According to DD-PBE0 on HSE06 geometries, the Li–O complex (Li_Ga–O_N) in hexagonal GaN (charge 0, spin 1/2, about Cs symmetry, nucleus: Ga with 4 N at 1.94 to 1.95 Å, 4.38 Å from the atom with the most spin, mean of 2 alike) (remark: the isotropic part lacks core polarization) has an A_iso(⁶⁹Ga) of -7.88 MHz and a Ga-69 dipolar hyperfine constant A_dip (A∥ = A_iso + 2A_dip) of 0.89 MHz.
At the DD-PBE0 on HSE06 geometries level, Ag substituting for Ga (Ag_Ga) in beta-Ga2O3 in C2/m, #12 (charge -1, spin 1/2, on the Ga site with 6 O at a mean 2.00 Å, about C1 symmetry, nucleus: Ga with 6 O at 1.95 to 2.10 Å, 3.14 Å from the atom with the most spin) (remark: the isotropic part lacks core polarization) shows an A_iso(⁶⁹Ga) of -19.7 MHz and a Ga-69 dipolar hyperfine constant A_dip (A∥ = A_iso + 2A_dip) of -0.20 MHz.
At the PBEsol on HSE06 geometries level, the Ga–S complex (Ga_Si–S_O) in quartz (SiO2) in P3_221, #154 (charge +2, spin 1/2, about C1 symmetry, nucleus: Ga with 4 O at 1.74 to 2.01 Å, part of the defect, 3.6 Å from the atom with the most spin) (remark: the isotropic part lacks core polarization) shows an A_iso(⁶⁹Ga) of -2.56 MHz and a Ga-69 dipolar hyperfine constant A_dip (A∥ = A_iso + 2A_dip) of 0.69 MHz.
At the PBEsol on HSE06 geometries level, the Ga–vacancy complex (Ga_Sn–V_O) in rutile SnO2 (charge +2, spin 1/2, about Cs symmetry, nucleus: Ga with 5 O at 1.84 to 2.19 Å, part of the defect, 2.19 Å from the atom with the most spin) (remark: the isotropic part lacks core polarization) shows an A_iso(⁶⁹Ga) of -37.8 MHz and a Ga-69 dipolar hyperfine constant A_dip (A∥ = A_iso + 2A_dip) of -0.93 MHz.